Simulation summary

Calculations on ScTiCuGa (space group #99) with HSE06 yield a DOS near E_F (about ±0.2 eV) of 0.591 states/eV per atom, a ⟨v_F⟩ of 2.820 10⁵ m/s, a polycrystalline shear modulus in the Voigt-Reuss-Hill approximation of 47.83 GPa, a Young's modulus (Voigt–Reuss–Hill average) of 124.9 GPa, a second-order elastic constant C11 of 133.9 GPa and a second-order elastic constant C12 of 91.28 GPa.

Calculations on K2ScRuO6 (space group Amm2) with HSE06 (remark: doubtful: the cells may be in different spin or electronic states, so their differences needn't come from the stated change) yield a DOS near E_F (about ±0.2 eV) of 0.203 states/eV per atom, a spin polarization around the Fermi energy of 100 % and a highest spin magnetic moment among all atomic sites of 0.776 μ_B.

Calculations on CaZn2Si2 (space group #139) with SCAN yield a DOS near E_F (about ±0.2 eV) of 0.171 states/eV per atom.

With HSE06, we obtain for LuAl2Si2 (space group #164) (+0.8% biaxial strain parallel to (0001)) a DOS near E_F (about ±0.2 eV) of 0.248 states/eV per atom, a strain energy per atom of 1.295 meV/atom and an average in-plane stress (tensile positive) of 1.254 GPa.

Calculations on ZrTe2 (space group #186) with LDA yield a DOS near E_F (about ±0.2 eV) of 0.373 states/eV per atom.

Calculations on HfZrNbTe6 (space group P3m1) with HSE12+SOC yield a DOS near E_F (about ±0.2 eV) of 0.315 states/eV per atom.

Calculations on La2PtGe3 (space group #44) with TM yield a DOS near E_F (about ±0.2 eV) of 0.481 states/eV per atom.

With PBEsol, we obtain for Y2HfO3 (space group I4/mmm) (on the lattice of Y2HfN3) a DOS near E_F (about ±0.2 eV) of 0.454 states/eV per atom, an unscreened plasma energy averaged over polarisation directions of 6.974 eV, a free-carrier plasma energy in the ab plane of 7.615 eV, a bulk resistivity × MFP, directional mean of 7.884 10⁻¹⁶ Ω m², a product of resistivity and electron mean free path in the ab plane of 6.741 10⁻¹⁶ Ω m² and a ρ_0 × λ (∥ c) of 11.93 10⁻¹⁶ Ω m².